Calculated properties

rev-vdW-DF2 run on cyclo[C(CH2CH3)CH2CH2CHCH]* → EtCpH* + H* on Ir(100), EtCpH: 1-ethylcyclopentadiene finished: length of the breaking C-H bond in the transition state = 1.41 angstrom, ν‡ (magnitude of the imaginary frequency, fixed slab) = 651 cm⁻¹, Bader charge on the adsorbate in the transition state (net) = -0.11 e, ΔE_ZPE‡ for the forward reaction = -0.10 eV
rev-vdW-DF2 run on Ru(CH2CHCHCH2)(CO)3(ads) → Ru(CH2CHCHCH)(CO)3(ads) + H(ads) on Ru(0001) at a H precoverage of 10.1 nm⁻², cell cross-section 1.59 nm^2 (remark: the search may have missed a lower arrangement of the layer) finished: length of the breaking C-H bond in the transition state = 1.73 angstrom, ν‡ (magnitude of the imaginary frequency, fixed slab) = 506 cm⁻¹, Bader charge on the adsorbate in the transition state (net) = -1.06 e, ΔE_ZPE‡ for the forward reaction = -0.16 eV
rev-vdW-DF2 run on the reaction CHCHCHCHCC* → CCHCHCHCC* + H* on Rh(100) finished: length of the breaking C-H bond in the transition state = 1.54 angstrom, ν‡ (magnitude of the imaginary frequency, fixed slab) = 745 cm⁻¹, Bader charge on the adsorbate in the transition state (net) = -0.88 e, ΔE_ZPE‡ for the forward reaction = -0.19 eV